First-principles data

formula	symmetry	system	method	result
P4Te3	R-3m	-	PBE+D3(BJ)	cell volume per atom 21 A^3/atom
CsLi3S2	P-3m1	+1% isotropic strain within the (0001) plane	GW (G0W0@LDA)	computed bandgap 4.4 eV
CIPSe	-	two-dimensional (2D) nanosheet, +2% uniaxial strain along the shortest lattice vector, other dimensions fixed	PBEsol	mean nearest-neighbour distance 2.304 Å; thickness between the outermost atoms 3.361 Å; minimum first-shell distance around Se 2.209 Å; longest Se bond length in the first coordination shell 2.214 Å
GePb6C7	R3m	-	rev-vdW-DF2	electronic density of states near the Fermi level (within about 0.4 eV) 0.345 states/eV per atom
NbIrAl2	I-4m2	-	PBEsol	formation energy -0.5 eV atom⁻¹
CdSn3O4	P4mm	-	LDA	computed minimum vertical band gap 1.220 eV
ZrNbB4	P6/mmm	constrained to the TiNbB4 lattice	PBEsol	C33 641.4 GPa; C44 350.1 GPa; isotropic Poisson ratio (VRH) 0.198; polycrystalline longitudinal sound velocity 10.41 km/s; polycrystalline shear wave velocity 6.392 km/s; Θ_D (elastic) 1020 K
TaVO5	Pnma	-2.4% isotropic strain within the (001) plane	BLYP	computed minimum vertical band gap 2.151 eV
wurtzite SiGe	P6_3mc	-	GW (G0W0@PBEsol)	computed minimum vertical band gap 0.914 eV
Hg6Se3TeS2	P2	-	r2SCAN	CBM effective mass 0.37 m_e
CoAg3	R-3m	-	PBE	formation energy 0.3 eV atom⁻¹
TlAl2CSb	P4mm	-	LDA	lowest zone-center optical phonon frequency (negative if imaginary) 48.25 1/cm